{"formula": "Mg2Rh3Bi", "sg": "P-3m1, #164", "case": "(0001)-oriented surface", "xc": "r²SCAN", "surface energy [J/m²]": 1.38}
{"formula": "chalcopyrite MgSnAs2", "case": "(102)-oriented surface", "xc": "r²SCAN", "surface energy [J/m²]": 0.68}
{"formula": "BaCd4Ge3", "sg": "P4/mmm, #123", "case": "(110)-oriented surface", "xc": "r²SCAN", "surface energy [J/m²]": 0.64}
{"formula": "Na2AgF4", "sg": "P21/c, #14", "case": "(100)-oriented surface", "xc": "r²SCAN", "surface energy [J/m²]": 0.43}
{"formula": "CsMgH3", "sg": "R-3m", "case": "(10-11) surface", "xc": "r²SCAN", "surface energy [J/m²]": 0.27}
{"formula": "Zr3Co", "sg": "Cmcm", "case": "(021) surface", "xc": "r²SCAN", "surface energy [J/m²]": 1.85}
{"formula": "Sm3Mg2Al", "sg": "P-3m1", "case": "(0001) surface", "xc": "r²SCAN", "surface energy [J/m²]": 1.10}
{"formula": "β-bismuth iron oxide", "case": "(010)-oriented surface", "xc": "r2SCAN+U", "surface energy [J/m²]": 0.90}